Simulation summary

When a chlorine-on-oxygen substitution complexed with an interstitial hydrogen atom (Cl(O)–H(i)) in baddeleyite (ZrO2) (charge -1, spin 1/2, on the O site with 3 Zr at a mean 2.09 Å, about C1 symmetry, nucleus: Cl with 1 H at 2.42 Å, 4 Zr at 2.44 to 2.85 Å and 3 O at 2.55 to 2.77 Å, part of the defect, 2.47 Å from the atom with the most spin) is calculated with HSE06 (remark: the isotropic part lacks core polarization; in a test radical the isotropic part was over 25% off the all-electron value), the ³⁵Cl HFC tensor principal component (smallest in magnitude) is -3.16 MHz, the intermediate-magnitude principal value of the ³⁵Cl hyperfine tensor is -3.95 MHz and the ³⁵Cl principal hyperfine coupling constant of largest magnitude is -5.53 MHz. When a calcium-on-aluminum substitution complexed with a chlorine-on-oxygen substitution (CaAl–ClO) in sapphire (Al2O3) (charge +2, spin 1, about C1 symmetry, nucleus: Cl with 3 Al at 2.14 to 2.25 Å and 1 Ca at 2.50 Å, part of the defect, 6.03 Å from the atom with the most spin) is calculated with HSE06 (remark: the isotropic part lacks core polarization; in a test radical the isotropic part was over 25% off the all-electron value), the ³⁵Cl HFC tensor principal component (smallest in magnitude) is 0.00 MHz, the intermediate-magnitude principal value of the ³⁵Cl hyperfine tensor is -0.28 MHz and the ³⁵Cl principal hyperfine coupling constant of largest magnitude is 2.49 MHz. We ran HSE06 on Cl on C's site next to Ga on Si's site in 4H-SiC [P63mc] (4H polytype, charge -1, spin 1/2, on the hexagonal site of C and the hexagonal site of Si, about C1 symmetry, nucleus: Cl with 2 Si at 2.15 to 2.45 Å and 1 Ga at 2.32 Å, part of the defect, 2.45 Å from the atom with the most spin) (remark: the isotropic part lacks core polarization; in a test radical the isotropic part was over 25% off the all-electron value) and found that its ³⁵Cl HFC tensor principal component (smallest in magnitude) is 15.2 MHz, its intermediate-magnitude principal value of the ³⁵Cl hyperfine tensor is 15.8 MHz and its ³⁵Cl principal hyperfine coupling constant of largest magnitude is 23.6 MHz.